Calculated properties

monoclinic HfO$_2$, $\mathrm{Si_{Hf}}$-$\mathrm{Si_{Hf}}$ complex, charge -1, spin 1/2, about C1 symmetry, nucleus: O with 3 Hf at 2.09 to 2.15 Å, 2.75 Å from the atom with the most spin; r²SCAN on HSE06 geometries (remark: this charge is never the stable one); quadrupolar coupling constant χ of oxygen-17 0.61 MHz; Voronoi spin population of the atom 0.065 electrons